1. hydroxylated (0001)-oriented α-Al$_{2}$O$_{3}$ slab with 5.1 singly coordinated and 5.1 bridging OH groups per nm², Cl atom (no bond to the surface; accepting 3 H bonds from O) of reacted HCl (split into Cl (with no bond to the surface) and H (on O)), coverage 0.73 per nm²: r2SCAN+rVV10 (remark: other products may be lower) d$_{min}$(H···A) for H-bonds accepted from O 1.76 Å, vertical position with respect to the top non-H surface atom prior to adsorption 1.0 Å